Computed values

Compound, Symmetry, Case, Theory, Remark, Result
NbWMoSe6, Cm, -, HSE06 hybrid DFT, -, N(E) within ~0.2 eV of EF 0.324 states/eV per atom
Y5As, R-3m, -, optPBE-vdW, -, formation energy -0.39 eV atom⁻¹
ScOI, P2/c, in the FeOI lattice, rVV10, -, theoretical energy gap 1.74 eV
TaPd7, C2/m, -, r2SCAN meta-GGA, -, volume 15.1 Å³/atom
CrAl2, P6/mmm, -, r2SCAN meta-GGA, -, theoretical energy gap 0.00 eV
ordered InP0.5Sb0.5, P-4m2, at a pressure of 6 GPa, DFT-LDA, -, N(E) within ~0.2 eV of EF 0.365 states/eV per atom; average vF 10.31 10⁵ m/s
Cs4Pd2Te3Se, C2/m, Cm order with 0% unlike pairs, optPBE-vdW, doubtful: it includes the strain energy of another functional's geometry, formation energy -0.88 eV atom⁻¹
Fe2P-type Pd2Si, -, "+1.5% [11-20] uniaxial strain, lateral dimensions fixed", DFT-LDA, -, "N(E) within ~0.2 eV of EF 0.202 states/eV per atom; E_strain 2.615 meV/atom; uniaxial stress (+ tensile, − compressive) 3.996 GPa"
Ba8Sn3GeP8, P1, "(001) biaxial strain, ε = -0.8%", GGA-PBEsol, -, electron effective mass m* 0.46 mₑ
Hf3C2Sb, P63/mmc, "(0001) biaxial strain, ε = +0.75%", SevenNet-l3i5 (machine-learned potential), -, volume 16.2 Å³/atom
SnC, P63mc, -0.8% [11-20] uniaxial strain, r2SCAN meta-GGA, -, theoretical energy gap 1.05 eV
In2AlAs3, I4/mmm, -, r2SCAN+rVV10, -, N(E) within ~0.2 eV of EF 0.460 states/eV per atom
CaTiGeO5, C2/c, -, HSE06 hybrid DFT, -, formation energy -2.78 eV atom⁻¹
Li2MnCl4, I-4, uud spin arrangement, BEEF-vdW, -, net magnetic moment μ 0.24 μ_B/atom
YbIrIn5, P4/mmm, -, r2SCAN+SOC, -, N(E) within ~0.2 eV of EF 0.354 states/eV per atom
BaBiPO6, P312, -, HSE06 hybrid DFT, -, volume 14.5 Å³/atom